[transition-state theory on optB88-vdW//r²SCAN+rVV10] amorphous SiO2 with 4.1 OH/nm², reaction [CH3O3S]* + HfCl4 → Cl* + [CH3O3S]HfCl3 at a full inhibitor layer of methanesulfonic acid (bound by MeSO3H + OH* → CH3SO3* + H2O; 3.4 per nm²), less one molecule per cell,, cell footprint 1.45 nm², gas pressure set to 10 Pa (remark: not checked against measurements; an unconfirmed saddle; one patch of a glass that a learned potential made; the slab has a lower form; with estimated vibrations): log10 of the surface reaction rate constant relative to the adsorbed state, k in s⁻¹, T = 250 °C = 2.5
[transition-state theory on ωB97M-V//r²SCAN+rVV10] amorphous Al2O3 with 7.2 OH/nm², reaction O-H* + RuCpEt(CO)2 → O-Ru(C5H5)(CO)2* + C2H6 (RuCpEt(CO)2 = dicarbonyl(cyclopentadienyl)(ethyl)ruthenium), cell footprint 1.11 nm², gas pressure set to 10 Pa (remark: r2SCAN+rVV10 missed its lab check on sticking probabilities; includes a surface proton's move; one patch of a glass that a learned potential made; the saddle may be that of another motion; the slab has a lower form; with estimated vibrations): log10 of the surface reaction rate constant relative to the adsorbed state, k in s⁻¹, T = 250 °C = -3.0
[transition-state theory on rev-vdW-DF2//r²SCAN+rVV10] amorphous Si3N4 with 4.3 NH2 and 4.3 NH per nm², reaction [C2H3O2]* + Ru(EtCp)(dmpd) → dmpd* + [C2H3O2]Ru(EtCp) (Ru(EtCp)(dmpd) = (2,4-dimethylpentadienyl)(ethylcyclopentadienyl)ruthenium) at a full inhibitor layer of acetic acid (bound by AcOH + NH2* → C2H3O2* + NH3; 4.3 per nm²), less one molecule per cell,, 1.16 nm² cell, gas at 10 Pa (remark: not checked against measurements; from a constrained structure, not a true saddle; its edge-sharing tetrahedra may be unusually reactive; one patch of a glass that a learned potential made; the slab has a lower form; with estimated vibrations): log10 of the surface reaction rate constant relative to the adsorbed state, k in s⁻¹, T = 250 °C = -33.4
[transition-state theory on rev-vdW-DF2//r²SCAN+rVV10] amorphous HfO2 with 6.7 OH/nm², reaction O-[C3H9Si]* + Ru(EtCp)2 → O-Ru(EtCp)* + [C3H9Si]EtCp (Ru(EtCp)2 = bis(ethylcyclopentadienyl)ruthenium) at a full inhibitor layer of (dimethylamino)trimethylsilane (bound by SiMe3(NMe2) + H* → SiC3H9* + C2H7N; 2.5 per nm²), less one molecule per cell,, cell footprint 1.19 nm², gas pressure set to 10 Pa (remark: not checked against measurements; a higher saddle may lie on the way; an unconfirmed saddle; one patch of a glass that a learned potential made; with estimated vibrations): log10 of the surface reaction rate constant relative to the adsorbed state, k in s⁻¹, T = 250 °C = -27.6
[transition-state theory on optB88-vdW//r²SCAN+rVV10] bare W(110) slab, reaction HfCp(NMe2)3 → Hf(C5H5)(NMe2)2* + NMe2* (HfCp(NMe2)3 = (cyclopentadienyl)tris(dimethylamido)hafnium) at a full inhibitor layer of 2,2,6,6-tetramethyl-3,5-heptanedione (enol) (bound by Hthd → C11H19O2* + ½ H2; 1.3 per nm²), cell footprint 1.48 nm², gas pressure set to 10 Pa (remark: not checked against measurements; from a constrained structure, not a true saddle; the inhibitors move aside, over an unknown barrier; with estimated vibrations): log10 of the surface reaction rate constant relative to the adsorbed state, k in s⁻¹, T = 250 °C = -24.0
[transition-state theory on optB88-vdW//r²SCAN+rVV10] bare TiN(100), reaction [C5H7O2]* + Mo(MeCp)(CO)2(NO) → [C5H7O2]Mo(MeCp)(CO)(NO)* + CO (Mo(MeCp)(CO)2(NO) = dicarbonyl(methylcyclopentadienyl)(nitrosyl)molybdenum) at a full inhibitor layer of acetylacetone (enol) (bound by Hacac → C5H7O2* + ½ H2; 3.4 per nm²), 1.78 nm² cell, gas at 10 Pa (remark: not checked against measurements; from a constrained structure, not a true saddle; its electronic state is in doubt; with estimated vibrations): log10 of the surface reaction rate constant relative to the adsorbed state, k in s⁻¹, T = 250 °C = -27.3
[transition-state theory on optB88-vdW//r²SCAN+rVV10] bare Mo(110), reaction MoO2(acac)2 → C10H13MoO6* + H* (by C-H scission; MoO2(acac)2 = bis(acetylacetonato)dioxomolybdenum) at a full inhibitor layer of acetic acid (bound by AcOH → C2H3O* + O* + ½ H2; 3.9 per nm²), 1.54 nm² cell, gas at 10 Pa (remark: not checked against measurements; with estimated vibrations): log10 of the surface reaction rate constant relative to the adsorbed state, k in s⁻¹, T = 250 °C = -18.8
[transition-state theory on rev-vdW-DF2//r²SCAN+rVV10] bare Ru(0001) slab, reaction Ru(chd)(CO)3 → C9H7O3Ru* + H* (by C-H scission; Ru(chd)(CO)3 = tricarbonyl(1,3-cyclohexadiene)ruthenium) at a full inhibitor layer of acetylacetone (enol) (bound by Hacac → C5H7O2* + ½ H2; 2.5 per nm²), cell footprint 1.57 nm², gas pressure set to 10 Pa (remark: not checked against measurements; the inhibitors move aside, over an unknown barrier; with estimated vibrations): log10 of the surface reaction rate constant relative to the adsorbed state, k in s⁻¹, T = 250 °C = -2.5
[transition-state theory on ωB97M-V//r²SCAN+rVV10] dimerized Si(100)-(2×1) surface saturated with one H atom per dimer atom, reaction PCl3 → PCl2* + Cl* (opening one of the surface's Si-Si bonds), cell footprint 1.18 nm², gas pressure set to 10 Pa (remark: r2SCAN+rVV10 missed its lab check on sticking probabilities; with estimated vibrations): log10 of the surface reaction rate constant relative to the adsorbed state, k in s⁻¹, T = 250 °C = -5.2
[transition-state theory on ωB97M-V//r²SCAN+rVV10] amorphous WO3 with 4.1 OH per nm² (a model of tungsten's native oxide), reaction O-H* + MoO2Cl2 → O-MoO2Cl* + HCl at a full inhibitor layer of butanethiol (bound by BuSH + OH* → C4H9S* + H2O; 4.1 per nm²), less one molecule per cell,, 1.46 nm² cell, gas at 10 Pa (remark: not checked against measurements; one patch of a glass that a learned potential made; with estimated vibrations): log10 of the surface reaction rate constant relative to the adsorbed state, k in s⁻¹, T = 400 °C = 3.4
[transition-state theory on rev-vdW-DF2//r²SCAN+rVV10] bare Cu(111) slab, reaction [Cl]* + Ru(EtCp)2 → EtCp* + [Cl]Ru(EtCp) (Ru(EtCp)2 = bis(ethylcyclopentadienyl)ruthenium) at a full inhibitor layer of trichloro(propyl)silane (bound by Si(nPr)Cl3 → SiC3H7Cl2* + Cl*; 2.0 per nm²), less one molecule per cell,, cell footprint 1.48 nm², gas pressure set to 10 Pa (remark: not checked against measurements; a lower path may exist; from a constrained structure, not a true saddle; the products lie above the transition state; with estimated vibrations): log10 of the surface reaction rate constant relative to the adsorbed state, k in s⁻¹, T = 250 °C = -9.3